Simulation summary

At the r2SCAN level, NdOs4Sb12 (Im-3) shows a real part of the dielectric function at 633 nm of 16 and an imaginary part of the dielectric function at 633 nm of 16. At the r2SCAN level, La<sub>2</sub>PdZn<sub>3</sub>Al<sub>4</sub> (P-4m2, no. 115) shows a volume per atom of 19.9 Å³/atom. At the r2SCAN level, UReB<sub>4</sub> (Pbam, no. 55) shows a heat of formation of -0.58 eV per atom. According to r2SCAN, Rh<sub>5</sub>BeGa<sub>4</sub> (P4/mmm, no. 123) has a minimum Rh–Be interatomic distance of 2.49 Å and a minimum Rh–Ga interatomic distance of 2.54 Å. According to r2SCAN+U, Cu<sub>2</sub>CoTi<sub>3</sub>(PO<sub>4</sub>)<sub>6</sub> (P1, no. 1) has a local magnetic moment on Co of 2.76 μB. At the r2SCAN+rVV10 level, Y<sub>4</sub>GeTe<sub>3</sub> (I4/mmm, no. 139) shows a reflectance at 450 nm of 31 %, a reflectance at 550 nm of 30 %, a reflectance at 633 nm of 30 % and a reflectance at 650 nm of 30 %. According to r2SCAN, Nb<sub>2</sub>CoB<sub>2</sub> (Immm, no. 71) has a maximum ρλ over the transport axes of 24.3 ×10⁻¹⁶ Ω m². According to r2SCAN, La<sub>4</sub>Cu<sub>2</sub>Au<sub>5</sub> (P2/m, no. 10) has a 5d orbital population per Au atom (occupied states) of 9.6 and a normalized first moment of the occupied Au 5d projected density of states about E<sub>F</sub> of -5.02 eV. According to r2SCAN shifted to the HSE06 gap, Na<sub>4</sub>Be(NH<sub>2</sub>)<sub>6</sub> (Fdd2, no. 43) has a n (E ∥ a, λ = 589 nm) of 1.61, an index of refraction for b-polarized light (589 nm) of 1.60 and a n<sub>c</sub>(589 nm) of 1.60. According to r2SCAN+rVV10, Cs<sub>2</sub>Mg<sub>3</sub>S<sub>4</sub> (Ibam, no. 72) has a heat of formation of -1.64 eV per atom. At the r2SCAN+rVV10 level, TlCoS4 (P-1) shows a calculated smallest direct gap of 0.99 eV and a calculated E<sub>g</sub>^SOC of 0.77 eV. According to r2SCAN, Na3Ga2RhO6 (C2/m) has a hole effective mass along the b axis of 4.9 m₀, a hole effective mass at 4° from the a* axis of 5.1 m₀ and a valence-band hole effective mass at an angle of 4° to c of 13 m₀. At the r2SCAN+U level, cubic strontium nickel molybdate shows an antiferromagnetic-to-paramagnetic transition temperature of 49 K, a magnetic transition temperature from mean-field theory (MFT) of 67 K, a Θ<sub>CW</sub> of -83 K, a magnon bandwidth of 19 meV and a spin-wave velocity along the fastest direction of 13 km s⁻¹. Experiment gives Sr2NiMoO6 (I4/m) a Néel temperature of 71 K. According to r2SCAN, V<sub>3</sub>Rh<sub>2</sub>Pd<sub>3</sub> (Immm, no. 71) has a minimum V–Rh interatomic distance of 2.55 Å, a minimum V–Pd interatomic distance of 2.66 Å and a nearest-neighbour spacing d(Pd–Pd) of 2.69 Å. At the r2SCAN level, Zr3Ag4Zn2 (Cccm) shows a nearest-neighbour spacing d(Zn–Zn) of 2.59 Å, a minimum Ag–Zn interatomic distance of 2.67 Å and a nearest-neighbour spacing d(Zr–Zr) of 2.82 Å. At the r2SCAN+rVV10 level, Sc2BiTe (R3m) shows a logarithmic volume derivative of the magnetic moment of 1.78 and a bulk modulus −V(∂P/∂V) of 64.5 GPa.